Simulation summary

Q: What does RPBE//rev-vdW-DF2 give for the reaction CH3OH* → CH3* + OH* on Ir(111) precovered with 3.9 CO per nm² (1.03 nm² cell)?
A: The reverse barrier height, Eb,rev, from products at infinite separation on the surface is 1.86 eV, the apparent activation energy relative to the gas-phase reactant is 2.39 eV and the change in apparent activation energy relative to the clean surface, both measured from the gas phase is 0.16 eV.

Q: What does r²SCAN+rVV10 with HSE06 band edges give for Mo at the Zn position in MgZnSe₂ (space group P4̄m2) (alloy with an ordered atomic arrangement)?
A: The max. stable charge state q is 2 e and the lower end of the stable charge-state range is -1 e.

Q: What does optB88-vdW on rev-vdW-DF2 geometries give for an ordered monolayer of the phosphonic acid C11H25O4P (R-PO(OH)2 → RPO3H* + H*, R = 11-hydroxyundecyl, H* on a surface anion) on uncoated rutile-phase TiO₂(110) (remark: not checked against measurements; sensitive to the slab's thickness; a small difference, which magnifies errors; at one density or more, protons moved, so the layer isn't quite the equation's product)?
A: The ΔE per added molecule (2.61 → 3.49 molecules/nm², ΔE < 0 favorable) is -3.6 eV.

Q: What does RPBE on rescaled r²SCAN geometries give for a freestanding (110) thin film (t = 0.22 nm) of Os₂Al₃ (space group I4/mmm) (1 atom thick, at 300 K, current in the [11̄0] direction) (remark: not checked against measurements)?
A: The width-normalized ballistic conductance is 3.34 G₀/nm, the ballistic conductance per unit area is 1.16 ×10¹⁵ S/m², the ballistic conductance per area normalized to the bulk value is 2.09, the conductivity relative to bulk at the same constant relaxation time is 2.30 and the majority-spin fraction of the ballistic conductance is 43 %.

Task: estimate the HSE06 result for V_P near the interface of an Al₂O₃ layer on the In-terminated InP(001) surface (7.9 Å into the InP from interface 2, the lower cation-terminated (001) face of InP against Al2O3, at a site bonded to 4 In) (remark: one site in one model; shallow levels aren't counted).
Answer: charge state with minimum formation energy at the InP VBM 3 e and q (EF at InP CBM) -1 e

Task: estimate the LAK on r²SCAN geometries result for an O atom (neighbours Ga at 1.86 Å (which has 4 O), Ga at 1.93 Å (3 O), Ga at 1.94 Å (5 O); 2.71 Å from the defect) at an O vacancy holding one H (charge 0; as H on metal; the missing O was bonded to 2 Ga and 1 Zn; nearest metals Ga at 1.6 Å, Zn at 2.1 Å, Ga at 2.8 Å, Ga at 3.1 Å and Ga at 3.2 Å) in amorphous Ga-Zn-O with Ga:Zn = 5:1 (remark: not checked against measurements; a learned potential made the glass; this form is never the stable one in HSE06).
Answer: isotropic ¹⁷O hyperfine constant a_iso -104 MHz, smallest-magnitude principal component of the oxygen-17 hyperfine interaction -92.0 MHz, intermediate-magnitude principal value of the ¹⁷O hyperfine tensor -92.0 MHz and largest-magnitude ¹⁷O A-tensor principal component -128 MHz

Task: estimate the r2SCAN result for HfO₂ (polar orthorhombic, No. 29) doped with Sc and Mo on 12.5% and 6.25% of the cation sites respectively (0 GPa, Hf₂₆Sc₄Mo₂O₆₄ quasirandom supercell, single configuration, single domain, 1-axis on the long axis, 3-axis on the polarization vector as defined from cubic fluorite) (remark: not checked against measurements).
Answer: stiffness coefficient C11 302 GPa, stiffness coefficient C22 372 GPa, stiffness coefficient C33 381 GPa, stiffness coefficient C23 116 GPa, stiffness coefficient C13 79 GPa and stiffness coefficient C12 108 GPa

Q: What does HSE06 ΔSCF on r²SCAN+rVV10 geometries give for a C atom (in C4H10Al; bonded to 3 H and C; one of 2 alike) of reacted AlEt3 (split into C4H10AlF (with F from the slab, on F) and C2H5 (on Si)) on β-Si3N4(0001) with 6.0 F and 6.0 NH per nm² (coverage 0.67 per nm²) (remark: its lab check passed, but had no case like this; other products may be lower)?
A: The EB(C 1s) (adsorbate-free surface E_vac = 0, calibrated to one experimental line) is 289.84 eV.